{"compound": "Zr2Al", "space_group": "Cmmm", "method": "r²SCAN", "E_form [eV atom⁻¹]": -0.36}
{"compound": "TaGe2", "space_group": "P6222", "method": "r²SCAN", "E_form [eV atom⁻¹]": -0.20}
{"compound": "SrSiO3", "space_group": "Pm-3m", "method": "HSE", "E_form [eV atom⁻¹]": -2.82, "experiment": "SrSiO3 (C2/c): formation enthalpy = -390.4 kcal/mol, or -3.386 eV/atom (298 K)"}
{"compound": "SnAs2", "space_group": "C2/m", "method": "r²SCAN", "E_form [eV atom⁻¹]": -0.01}
{"compound": "SrAg6Al4Ge2O12", "space_group": "Cm", "method": "r²SCAN", "E_form [eV atom⁻¹]": -2.06}
{"compound": "NaFeS2", "space_group": "I-42d", "method": "r²SCAN", "E_form [eV atom⁻¹]": -0.91}
{"compound": "Sc2HfAu3", "space_group": "Cmmm", "system": "NM calculation", "method": "r²SCAN", "E_form [eV atom⁻¹]": -0.71}
{"compound": "LiNdTe5Se", "space_group": "Pmmn", "method": "vdW-DF3-opt2", "E_form [eV atom⁻¹]": -0.73}
{"compound": "(SF3)(BF4)", "space_group": "Pnma", "method": "r2SCAN+rVV10", "E_form [eV atom⁻¹]": -2.39, "experiment": "(SF3)(BF4) (phase not stated): formation enthalpy = -2025 kJ/mol (298 K)"}
{"compound": "MgAl4Te7", "space_group": "P1", "method": "HSEsol", "E_form [eV atom⁻¹]": -0.63}
{"compound": "NaLi4F5", "space_group": "R-3m", "method": "r²SCAN", "E_form [eV atom⁻¹]": -3.12}
{"compound": "NiAs-type MgTe", "method": "r2SCAN+rVV10", "E_form [eV atom⁻¹]": -1.00, "experiment": "MgTe (phase not stated): formation enthalpy = -209.3 kJ/mol (298.15 K)"}
{"compound": "NaSnS2", "space_group": "Fd-3m", "method": "r2SCAN+rVV10", "E_form [eV atom⁻¹]": -0.83}
{"compound": "Hf3CuSi3As3", "space_group": "P4/nmm", "method": "r²SCAN", "E_form [eV atom⁻¹]": -0.69}
{"compound": "Ge3SiO8", "space_group": "Immm", "method": "r²SCAN", "E_form [eV atom⁻¹]": -2.05}
{"compound": "Ta2FeCoSnSb", "space_group": "R3m", "method": "r2SCAN+rVV10", "E_form [eV atom⁻¹]": -0.23}
{"compound": "K2PdTeSe", "space_group": "Imm2", "method": "vdW-DF3-opt2", "E_form [eV atom⁻¹]": -0.86}
{"compound": "InSbTe", "space_group": "Pnma", "method": "rev-vdW-DF2", "E_form [eV atom⁻¹]": -0.19}
{"compound": "InSiPS", "space_group": "Pmn21", "method": "r2SCAN+rVV10", "E_form [eV atom⁻¹]": -0.34}
{"compound": "Rh3Bi2S2", "space_group": "R-3m", "method": "r²SCAN", "E_form [eV atom⁻¹]": -0.38}
{"compound": "PbInSeI", "space_group": "Pmmn", "method": "r2SCAN+rVV10", "E_form [eV atom⁻¹]": -0.54}
{"compound": "Cs3GaOS2", "space_group": "P2_1/c", "method": "r²SCAN", "E_form [eV atom⁻¹]": -1.51}
{"compound": "RbNaMgBr2Cl2", "space_group": "P2_1/c", "method": "r²SCAN", "E_form [eV atom⁻¹]": -1.99}
{"compound": "YSiHBrF3", "space_group": "P2/m", "method": "r²SCAN", "E_form [eV atom⁻¹]": -2.65}